DFT results

| Compound | Symmetry | Theory | Result |
|---|---|---|---|
| Zr6NiPb2 | P-62m | r2SCAN | avg. Bader charge (Zr) 0.94 e; avg. Bader charge (Ni) -2.22 e; avg. Bader charge (Pb) -1.71 e |
| Ba4BiIr3O12 | C2/m | r2SCAN | avg. Bader charge (Ba) 1.63 e; avg. Bader charge (Bi) 2.02 e; avg. Bader charge (Ir) 1.73 e; avg. Bader charge (O) -1.14 e |